Calculated properties

[r²SCAN] KNaSmNbO5 in P4/nmm (remark: 4f moments left out): net magnetic moment μ = 0.00 μB per atom
[r²SCAN] TmCoGe in Pnma (remark: 4f moments left out): net magnetic moment μ = 0.00 μB per atom
[r2SCAN0] Ba23Sr8PdO32 in P4/mmm (remark: the magnetic order is undecided): net magnetic moment μ = 0.03 μB per atom
[r²SCAN] L21 Fe2TaAl: net magnetic moment μ = 0.00 μB per atom
[r2SCAN+rVV10] GeMoO2 in R-3m: net magnetic moment μ = 0.00 μB per atom
[r²SCAN] Ta2Nb2Ru in I4/mmm: net magnetic moment μ = 0.00 μB per atom
[r²SCAN] La2YO3 in P-3m1: net magnetic moment μ = 0.00 μB per atom
[HSE] Ca3GeN3 in R-3: net magnetic moment μ = 0.00 μB per atom
[PBE0] scandium aluminate perovskite: net magnetic moment μ = 0.00 μB per atom
[r²SCAN] AcBi3S6 in P21/m: net magnetic moment μ = 0.00 μB per atom
[GGA-PBEsol] BiSc3Te2 in Cmcm: net magnetic moment μ = 0.00 μB per atom
[HSE] Ca3Ti2O7 in I4/mmm: net magnetic moment μ = 0.00 μB per atom
[r²SCAN] Zn8MnTa15N32 in P1 (remark: the magnetic order is undecided): net magnetic moment μ = 0.05 μB per atom
[r2SCAN+rVV10] VIn31P32 in P-43m (remark: the magnetic order is undecided): net magnetic moment μ = 0.03 μB per atom
[r²SCAN] Hf2Mn in Fd-3m: net magnetic moment μ = 0.00 μB per atom
[r²SCAN] CsSbTeO6 in Imma: net magnetic moment μ = 0.00 μB per atom
[r²SCAN] Fe2Co2Ge in R-3m: net magnetic moment μ = 1.72 μB per atom
[r2SCAN+rVV10] defect chalcopyrite HgAl2Te4: net magnetic moment μ = 0.00 μB per atom
[r2SCAN+rVV10] RuIn3 in P42/mnm: net magnetic moment μ = 0.00 μB per atom
[r2SCAN+rVV10] Pr2BeSb4 in P-4m2 (remark: 4f moments left out): net magnetic moment μ = 0.00 μB per atom
[r2SCAN0] LuHf7O16 in Fm-3m: net magnetic moment μ = 0.00 μB per atom
[r²SCAN] holmium oxysulfide in P-3m1 (remark: 4f moments left out): net magnetic moment μ = 0.00 μB per atom
[r²SCAN] CoPt3Si8 in Pm-3m: net magnetic moment μ = 0.00 μB per atom
[r²SCAN] ZrFe15P64 in C2: net magnetic moment μ = 0.00 μB per atom